Computed values

the first-formed intermediate in the aqueous reaction of NH$_{3}$ with the SiO$_{2}$ model cluster Si(OSiH$_{3}$)(OH)$_{2}$-OSiH$_{3}$ that cleaves the silicon–oxygen bond (3 further explicit waters, etchant at 1 mol/L, associative path; at this point: adduct) was studied in ωB97M-V/SMD//B3LYP-D4, where its WBI of the Si–O bond to the leaving group equals 0.58, its IAO atomic charge at the Si centre equals 1.85 e, its charge of the departing O atom in the intrinsic atomic orbital basis equals -1.03 e and its WBI of the newly formed Si–N bond equals 0.41. Within harmonic transition-state theory on r2SCAN+rVV10//rev-vdW-DF2, the bond scission of adsorbed CH$_{3}$CHCHC that gives CH$_{2}$CHCHC* and H* on iridium (211) (remark: the same calculation in rev-vdW-DF2 missed its lab check on barriers) is found to have a log10 of the forward rate constant in s⁻¹ at 200 °C of 8.1, a log10 of the forward rate constant in s⁻¹ at 300 °C of 8.9, a log10 of the forward rate constant in s⁻¹ at 400 °C of 9.4 and a base-10 logarithm of the per-site reverse rate constant in s⁻¹ at 300 °C and unit coverages of 1.3. Within r2SCAN+rVV10, the reaction HfCp2Me2 → C12H15Hf* + H* (by C-H scission, with the H going to the surface's N; HfCp2Me2 = bis(cyclopentadienyl)dimethylhafnium) on bare TiN(100) (1.16 nm² cell) is found to have a H-N distance of the bond formed in the reaction, in the product geometry of 1.04 angstrom. the gas-phase ion-pair formation e⁻ + Si(iPr)F3 → Si(iPr)F2⁺ + F⁻ + e⁻ was studied in ωB97M-V//ωB97X-D3(BJ) (remark: not checked against measurements), where its thermochemical threshold E$_{th}$(0 K) equals 10.97 eV. Within LAK on r2SCAN geometries, a Zn atom (bonded to 4 O at 1.90 to 2.07 Å) in amorphous In-Zn-O with In:Zn = 1:1 (pristine, quenched model 4) (remark: such values missed their lab check; a learned potential made the glass) is found to have a QCC C_Q for Zn-67 of 17.0 MHz. Within r2SCAN, an O atom (bonded to 4 In at 2.13 to 2.41 Å) in In$_{2}$O$_{3}$ with an amorphous structure (pristine, quenched model 4) (remark: such values missed their lab check; a learned potential made the glass) is found to have a ¹⁷O quadrupolar coupling constant C_Q of -1.11 MHz and a quadrupolar asymmetry parameter η$_{Q}$ of 0.59. Within B3LYP-D4/C-PCM with no outer waters, [Al(C$_{4}$H$_{5}$O$_{6}$)(H$_{2}$O)$_{4}$]2+ in water (octahedral, singlet, ligand bound by 1 alcohol OH and 1 carboxyl O, protonated at alcohol O, carboxyl O and coordinated alcohol O; ligand, in any protonation state: L-tartrate) is found to have a r(O–H) for the most positive H of 0.973 angstrom, a zero-point energy of 547.0 kJ mol⁻¹ and a coordination number of Al of 6. Within scalar-relativistic PBE0, an isolated neutral Mg–Sb atom pair (lowest-energy electronic solution found, vs. two non-interacting atoms) (remark: not checked against measurements) is found to have a V(r = 0.6 Å) of 678.4 eV, a V(r = 0.7 Å) of 423.0 eV, a V(r = 0.8 Å) of 267.1 eV, a V(r = 0.9 Å) of 166.6 eV, a V(r = 1 Å) of 105.7 eV and a V(r = 1.1 Å) of 69.03 eV. Within PBEsol, polar orthorhombic (Pca21) ZrO2 with La on 6.25% of the cation sites and compensating vacancies on 1.56% of the O sites (stress-free, one quasi-random Zr30La2O63 cell, uniform polarization reversal with oxygen crossing the cation planes, through Pbcm) (remark: not checked against measurements) is found to have a polarisation switching barrier of 126.4 meV per formula unit, an end-point energy difference of the switching path (final minus initial) at fixed dopant arrangement of 4.7 meV per formula unit and a half the switched polarization along c of 65.7 μC/cm2. Within HSE06 (partly with r2SCAN force constants) + T-matrix and Boltzmann transport, tin replacing silicon in zinc-blende Ge$_{0.5}$Si$_{0.5}$ (space group F$\bar{4}$3m, cubic) (ordered model, charge q = 0) (remark: the same calculation in r2SCAN missed its lab check; the real, disordered material conducts heat much less well) is found to have a κ$_{L}$ at 300 K with 1 × 10¹⁷ defects/cm³ of 132 W/m·K, a lattice thermal conductivity κ$_{L}$ (300 K, 1e18 defects/cm³) of 126 W/m·K, a κ$_{lat}$(300 K) at a defect concentration of 1×10¹⁹ cm⁻³ of 100 W/m·K, a 300 K lattice thermal conductivity at a defect density of 1E20 cm-3 of 55.1 W/m·K and a 300 K lattice thermal conductivity at a defect density of 1E21 cm-3 of 21.5 W/m·K. Within RPBE//rev-vdW-DF2, cyclo[C(CH(CH3)2)CH2CH2C(CH3)CHCH] adsorbed on Ru(0001) (remark: the same calculation in rev-vdW-DF2 missed its lab check) is found to have an adsorption energy E$_{ads}$ (negative = bound) of 0.08 eV and a formation energy relative to CH$_{4}$(g) and H$_{2}$(g) of 10.24 eV. Within transition-state theory on rev-vdW-DF2//r2SCAN+rVV10 (no better than guessing on published processes), the initial uptake of B2H6 with no inhibitor on bare (100) face of silicon (asymmetric dimers, p(2×2) periodicity) versus noncrystalline SiO$_{2}$ carrying 4.1 OH groups per square nanometre (partial pressure of the precursor: 10 Pa) (remark: this method missed its lab check on sticking probabilities; first steps on ideal surfaces, not a film's selectivity; one patch of a glass that a learned potential made; the limits are for a further step that takes 1 s or no time; the slab has a lower form; this approach missed its lab check on selectivity; uptake on bare Si may be too low) is found to have a lower limit of log₁₀[r$_{uptake}$(bare Si)/r$_{uptake}$(SiO$_{2}$)] at 400 °C of 3.3, a lower limit of log₁₀[r$_{uptake}$(bare Si)/r$_{uptake}$(SiO$_{2}$)] at 500 °C of 1.2, a lower limit of log₁₀[r$_{uptake}$(bare Si)/r$_{uptake}$(SiO$_{2}$)] at 600 °C of -0.3, an upper-bound log10 relative uptake rate on clean, unpassivated Si with respect to SiO$_{2}$ at 400 °C of 6.6, an upper-bound log10 relative uptake rate on clean, unpassivated Si with respect to SiO$_{2}$ at 500 °C of 5.7 and an upper-bound log10 relative uptake rate on clean, unpassivated Si with respect to SiO$_{2}$ at 600 °C of 5.0. A surface Ti atom (bonded to 5 O, and to Cl of the adsorbate; 0.7 Å below the adsorbate-free surface's top heavy atom; one of 3 alike) beside the adsorbed product of the step HfCl4 → HfCl3* + Cl* on pristine anatase TiO$_{2}$(101) (0.86 nm⁻² coverage) was studied in HSE06 ΔSCF on r2SCAN+rVV10 geometries (remark: its lab check passed, but had no case like this; the product may have lower forms; less sure, as electrons probably drifted into a level that the hole pulls down; less sure for a transition metal in a compound), where its ΔE$_{B}$(Ti 2p3/2) relative to the substrate line equals 0.02 eV. Within r2SCAN+rVV10, pseudomorphic niobium on magnesium (0001) (1 ML) is found to have a work function (WF) of 4.39 eV, a d$_{min}$(first layer–Mg_sub) of 3.00 angstrom, an abs(μ$_{spin}$) per atom (Hirshfeld, top layer) of 1.56 Bohr magnetons and an E$_{d}$ − E$_{F}$ of the surface layer of 0.54 eV. CH$_{3}$CH$_{2}$CH$_{3}$* → CH$_{3}$CH$_{2}$CH$_{2}$* + H* on the Si-terminated C54-TiSi$_{2}$(111) surface was studied in harmonic transition-state theory on RPBE//rev-vdW-DF2 (remark: the reactant is unbound in this method, so this means little), where its log10 of the forward rate constant in s⁻¹ at 200 °C equals -4.9, its log10 of the forward rate constant in s⁻¹ at 300 °C equals -2.1 and its log10 of the forward rate constant in s⁻¹ at 400 °C equals 0.0. Within r2SCAN+rVV10, the reaction CH2CH(CH3)2* → H* + CH2C(CH3)2(g) (β-hydride elimination; the group's β H atom goes to a surface Si atom that is two bonds from its site) at the two atoms of one dimer (Si-CH2CH(CH3)2 and Si-H) on otherwise clean silicon (001)-(2×1) surface (2.36 nm² simulation cell) is found to have a transition-state interatomic distance of the H–Si bond made in the reaction of 1.55 angstrom, a transition-state interatomic distance of the C–H bond broken in the reaction of 1.93 angstrom, a R(Si-C) in the transition-state geometry, shorter of the two bonds broken of 2.00 angstrom, a R(Si-C) in the transition-state geometry, longer of the two bonds broken of 3.02 angstrom and a lower bound on the size of the imaginary frequency along the reaction coordinate at the TS of 404 1/cm. A Si atom (bonded to 3 O at 1.62 to 1.64 Å and 1 In at 2.65 Å; 1.3 Å from the defect's centre; 1.2 Å into the amorphous SiO2 from the interface) at an O vacancy (charge 0; 0.4 Å into the amorphous SiO2 from the interface) in a stack of amorphous InGaZnO$_{4}$ capped with amorphous SiO$_{2}$ (model no. 2) was studied in r2SCAN ΔSCF on HSE06 geometries (remark: atoms' shifts narrowly missed their lab check; one small model of the interface; includes a wider rearrangement of the stack; the frozen core made Si's shifts 12% too large in test molecules), where its Si 2p BE shift vs. the same atom without the defect equals -1.27 eV. an O vacancy holding one H in amorphous Ga-Zn oxide (Ga:Zn = 1:5) (mean over 5 sites with 1 Ga + 2 Zn around the site) was studied in HSE06 (remark: a learned potential made the glass; not checked against measurements; leaves out levels buried in the valence band; some of its traps are shallow in r2SCAN, and may ionise in a larger cell), where its filled KS defect level referenced to the conduction-band minimum, charge -1 equals -1.01 eV. Within detailed balance with unit sticking on rev-vdW-DF2, Si-terminated NbSi$_{2}$(10$\bar{1}$2) slab with adsorbed cyclo[CH$_{2}$CH$_{2}$CH$_{2}$CH$_{2}$CH$_{2}$] (remark: this method missed its lab check on binding energies) is found to have a base-10 logarithm of the desorption rate constant in s⁻¹ at 200 °C of 11.5, a base-10 logarithm of the desorption rate constant in s⁻¹ at 300 °C of 12.2 and a base-10 logarithm of the desorption rate constant in s⁻¹ at 400 °C of 12.6. The reaction Si-O + H2 → Si-H + H-O of one molecule with one Si-O bond in amorphous SiO2 with one OH group to six Si (modelled as Si36O75H6) (at one 1.63 Å bond picked for a low product, with the attacked Si bonded to 4 O, and the leaving O to 2 Si at an angle of 125° to the bond, with the molecule beside it, before it reacts) was studied in r2SCAN+rVV10 (remark: the glass is a bond-switching model), where its d(Si–O) between the attacked and leaving atoms equals 1.63 angstrom, its distance from the molecule-derived attacking H to the attacked Si site equals 3.44 angstrom, its distance between the attacking H of the molecule and the transferred H equals 0.74 angstrom and its separation between the departing oxygen and the hydrogen being transferred equals 2.56 angstrom. Within one-shot HSE06 on r2SCAN+rVV10 orbitals and geometries, a vacuum-separated HfO$_{2}$ (101) slab containing 6 cation planes and constructed from the tetragonal structure (space group P42/nmc) (indices referred to a 3.6 × 3.6 × 5.2 Å cell, clean surfaces, 1 Ba substituting for Hf and 1 O vacancy per 45 Å² surface cell, dopants in the second cation layer from the surface) (remark: the same calculation in r2SCAN+rVV10 missed its lab check; the doped film is only metastable; includes the doped film's leaving its phase with the dopants in the middle) is found to have a segregation energy from the film's middle (negative if favorable) of 0.109 eV per Ba. Interstitial nitrogen in GaN (charge +2, spin 1/2, about C1 symmetry, nucleus: N with 1 N at 1.18 Å and 2 Ga at 2.05 Å, part of the defect, 1.18 Å from the atom with the most spin) was studied in HSE06, where its isotropic hyperfine parameter A$_{iso}$ of ¹⁴N equals -0.12 MHz, its nitrogen-14 anisotropic hyperfine parameter (A∥ − a)/2 equals 16.3 MHz, its e²Qq/h (¹⁴N) equals 5.03 MHz, its electric field gradient asymmetry parameter equals 0.03, its Voronoi atomic spin population ρ equals 0.251 electrons and its s-projected spin magnetization within the atom's PAW sphere equals 0.003 electrons. Within ωB97X-D3(BJ), gaseous MoOCl2⁺ (doublet, cation of: dichlorooxomolybdenum) is found to have a zero-point energy of 0.167 eV. an isolated neutral Cs–Tl atom pair (lowest-energy electronic solution found, vs. two non-interacting atoms) was studied in scalar-relativistic MP2 (remark: not checked against measurements; lacks spin-orbit coupling, which matters here), where its V(r = 1.2 Å) equals 165.4 eV, its V(r = 1.3 Å) equals 111.5 eV, its V(r = 1.4 Å) equals 76.54 eV, its V(r = 1.5 Å) equals 53.27 eV, its V(r = 1.6 Å) equals 37.48 eV and its V(r = 1.8 Å) equals 18.99 eV.